Simulation summary

At the r²SCAN+rVV10 level, α-Al2O3(0001) following HCl adsorption on the bare surface to θ = 5.1 nm⁻² (1.37 nm² supercell) shows a mean net atomic charge (Bader) of added Cl with 1 Al neighbours of -0.82 e and a d(Cl-Al), mean for added Cl bonded to 1 Al of 2.092 Å. According to optB88-vdW//r²SCAN+rVV10, the reaction O-[C3H9Si]* + Hf(NMe2)4 → O-Hf(NMe2)3* + [C3H9Si]NMe2 (Hf(NMe2)4 = tetrakis(dimethylamido)hafnium) at a full inhibitor layer of hexamethyldisilazane (bound by SiMe3(NHSiMe3) + H* → SiC3H9* + SiC3H11N; 2.5 per nm²) on a-HfO2 slab with 6.7 surface OH per nm² (surface cell area 1.19 nm²) (remark: not checked against measurements; one patch of a glass that a learned potential made; other bonds change too) has a ΔE_rxn (separated reactants → adsorbed products) of -0.54 eV and a reaction energy from the separated reactants to the separated products of -0.29 eV. According to HSE06 ΔSCF, a Ga atom (bonded to 4 N at 1.94 to 1.97 Å; 4.9 Å from the defect's centre; 5.9 Å into the GaN from the interface at the Ga face (0001) of GaN) at interstitial H (charge -1; 5.2 Å into the GaN from the interface at the Ga face (0001) of GaN) in a stack of SiO2/GaN (polar faces) (remark: atoms' shifts narrowly missed their lab check; one small model of the interface) has a defect-induced shift in the Ga 2p binding energy of the same atom of -0.31 eV. At the RPBE//rev-vdW-DF2 level, NCCN adsorbed on Ir(211) (remark: the same calculation in rev-vdW-DF2 missed its lab check) shows a formation energy E_f with respect to gaseous NH3, CH4 and H2 of 5.64 eV. According to HSE06 ΔSCF on r²SCAN+rVV10 geometries, a Hf atom (in C4H13HfN2O; bonded to 2 N and O, and to 2 O of the surface) of the adsorbed product of the step O-Hf(C5H5)(NMe2)2* + H2O → O-Hf(NMe2)2(OH)* + CpH (earlier: HfCp(NMe2)3 binds at O-H and loses NMe2 as HNMe2) on hydroxylated α-cristobalite SiO2(101) (single silanols, 4.9 OH/nm²) (adsorbed at a surface density of 0.61 × 10¹⁴ per cm²) (remark: its lab check passed, but had no case like this; its calibration, in a metal, may not carry over; the product may have lower forms; less sure for a transition metal in a compound) has a BE(Hf 4f7/2) relative to E_vac of the surface prior to adsorption (single-line experimental calibration) of 21.83 eV. At the optB88-vdW//rev-vdW-DF2 level, the SiHF3 adsorbate on Mo(321) (remark: the same calculation in rev-vdW-DF2 missed its lab check on binding energies; some starts fell apart, so it may be short-lived) shows an adsorption free energy in the harmonic approximation at 200 °C and 10 Pa of 0.70 eV, an adsorption free energy in the harmonic approximation at 300 °C and 10 Pa of 0.92 eV and an adsorption free energy in the harmonic approximation at 400 °C and 10 Pa of 1.14 eV. According to rev-vdW-DF2//r²SCAN+rVV10, the reaction Ti* + 4 HCOOH(g) → Ti vacancy holding 4 H + Ti(HCOO)4(g) at a top Ti atom (originally bonded to 5 O) on (110)-oriented rutile TiO2 with a bare surface (1.15 nm² supercell) (remark: r2SCAN+rVV10 missed its lab check on which materials etch; sensitive to the slab's thickness) has a ΔE_overall per atom removed of -0.70 eV. At the r2SCAN level, (Mg, Ti)-codoped w-AlN with Mg on 16.7% and Ti on 16.7% of cation sites ((0001) film, in-plane biaxial strain +2%, a single quasi-random Al32Mg8Ti8N48 configuration) (remark: not checked against measurements) shows a lattice parameter a of 3.253 Å and a lattice parameter c of 4.915 Å. At the CCSD(T)//ωB97X-D3(BJ) level, electron attachment to an isolated HC3N molecule with dissociation into neutral NCC and the CH⁻ anion (parent molecule: cyanoacetylene) (remark: not checked against measurements) shows a 0 K thermochemical threshold energy of 7.96 eV. According to rev-vdW-DF2, P in place of one Ni atom 3.8 Å below the Ni-terminated δ-Ni2Si(100) surface (axes b < a < c, P relaxes off the site) has a height of the phosphorus atom over the uppermost atoms of the pristine surface of -1.87 Å, a shift of P from its lattice site of 1.91 Å, a r(P–nearest Ni) of 2.19 Å, a r(P–nearest Si) of 2.44 Å, an AIM atomic charge q_P of -0.39 e and a greatest distance moved by a host atom of 1.13 Å. At the B2GP-PLYP-D3(BJ)//ωB97X-D3(BJ) level, gaseous Ni(OMe)2⁺ (quartet, cation of: dimethoxonickel) (remark: the doublet is spin-contaminated, so the true gap may differ much; a ground state's spin is unsure) shows a doublet-state electronic energy with respect to the quartet state of -0.07 eV. At the HSE06 level, an O vacancy with added H near the interface of amorphous Al2O3 on bixbyite In2O3(001) (1.9 Å into the amorphous Al2O3 from interface 1) (remark: one site in one model; shallow levels aren't counted; the passivant doesn't stay bonded at the defect; includes a wider rearrangement of the stack; its depth differs with its charge) shows a stable charge state across the band gap of bixbyite In2O3 of 3 e. According to HSE06 on r²SCAN geometries, an O atom (of a hydroxyl; neighbours In at 2.18 Å (which has 5 O), In at 2.26 Å (5 O), In at 2.28 Å (5 O); H at 0.999 Å; 1.0 Å from the defect) at interstitial H (charge +1; as a hydroxyl; nearest metals In at 2.5 Å, In at 2.5 Å, Zn at 2.6 Å, In at 2.7 Å and In at 2.7 Å) in amorphous InGaZnO4 with a low mass density of 4.75 g cm⁻³ (remark: such values missed their lab check; a learned potential made the glass) has a ¹⁷O quadrupolar coupling constant C_Q of -4.29 MHz and an electric-field-gradient (EFG) asymmetry η of 0.49. According to LDA, Ca-doped polar orthorhombic HfO2 (Pca2₁) with Ca on 3.12% of cation sites and charge-compensating vacancies on 1.56% of O sites (film orientation (001), biaxial strain -1%, alloy model: one Hf31CaO63 SQS, domain state: single, tensor axes: 1 = long axis, 3 = P direction from the fluorite reference) (remark: not checked against measurements) has a piezoelectric stress constant e33 of -1.11 C m⁻², a piezoelectric stress constant e31 of -0.75 C m⁻², a piezoelectric stress constant e32 of -1.37 C m⁻², a piezoelectric stress constant e15 of -0.03 C m⁻² and a piezoelectric stress constant e24 of 0.73 C m⁻². At the r2SCAN level, a freestanding [001]-oriented nanowire, 0.59 nm in diameter, of iridium monosilicide (No. 62) (12-atom Ir6Si6 repeat unit) (remark: partly reconstructed from the ideal cut; magnetic here, unlike the bulk, perhaps spuriously; its moments gain little, and may vanish with more k-points) shows a N(EF) of 0.343 states/(eV atom). At the LAK level, Heusler MgNi2In (No. 225) (remark: not checked against measurements) shows a spin-summed Fermi surface area of 39.9 Å⁻², an average Fermi velocity of 6.45 ×10⁵ m/s and a N(EF) of 0.589 states/(eV atom).